Computed values

Within r2SCAN meta-GGA, BaSrC3 in P21/m, monoclinic is found to have a shear modulus of 23 GPa and an E of 61 GPa. Li2MnHfO4 in P4122, tetragonal was studied in r²SCAN+U, where its shear modulus equals 60 GPa and its E equals 153 GPa. YAgScGaO5 in P31m, trigonal was studied in r2SCAN meta-GGA, where its shear modulus equals 42 GPa and its E equals 116 GPa. Within r2SCAN meta-GGA, NiP2 in Pnnm is found to have a shear modulus of 101 GPa and an E of 248 GPa. TaMo7Ge16 in I4/mmm, tetragonal was studied in r2SCAN meta-GGA, where its shear modulus equals 142 GPa and its E equals 335 GPa. Within r2SCAN meta-GGA, BaSrGeO4 in P212121, orthorhombic is found to have a shear modulus of 44 GPa and an E of 111 GPa. Within r2SCAN meta-GGA, NdEuNi4 in F-43m, cubic is found to have a shear modulus of 38 GPa and an E of 102 GPa. MnCrHfO7 in P-3, trigonal was studied in r2SCAN meta-GGA, where its shear modulus equals 37 GPa and its E equals 86 GPa.